DFT results

1. NdCo2In (No. 51): PBEsol+DMFT (remark: doubtful: differences from other cells or methods may come from unequal k-meshes, smearings or other settings) effective mass enhancement 1.850